Computed values

HfCp2Me2 adsorbed on Co(0001), with a full layer of H in fcc hollows, coverage 1.19 per nm², intact by r2SCAN+rVV10 => closest nonbonded contact between adsorbate H and surface Co 2.94 Å